Simulation summary

r2SCAN gives tetragonal Ag2BaF2PbTe2 (P4mm) (remark: doubtful) a direction-averaged hole mass mh (harmonic mean) of 1.741 mₑ.
LDA predicts that SrBa2Te3 (P-3m1) has an average electron effective mass of 0.36 mₑ.
OFR2 predicts that cubic Ru13Sn3 (Pm-3m) (constrained to the Fe13Sn3 lattice) has a net magnetic moment μ of 0.24 μB per atom.
LDA gives Tl4SSe (C2/m) (-2.4% biaxial strain in the (010) plane, other dimensions held) a near-Fermi-level density of states (DOS, window half-width ≈ 0.2 eV) of 0.122 states/eV per atom.
TASK predicts that tetragonal Bi3CsZn4 (P4/mmm) (remark: doubtful) has a near-Fermi-level density of states (DOS, window half-width ≈ 0.2 eV) of 0.095 states/eV per atom.
r2SCAN+rVV10 predicts that a 2D sheet of Mo2ReS8W (+2% uniaxial strain along the shortest lattice vector) has a workfunction of 4.30 eV.
PBEsol gives NiTi (P31m) (+2% uniaxial strain along [0001], other dimensions held) a largest on-site spin moment of 0.000 Bohr magnetons, an E(ε) − E(0) of 2.407 meV/atom and a stress along the uniaxial loading direction (positive for tension) of 3.686 GPa.
PBEsol gives orthorhombic Mg3O8P2 (Cmce) (+1% biaxial strain parallel to (001)) (remark: doubtful) a direction-averaged hole mass mh (harmonic mean) of 2.812 mₑ.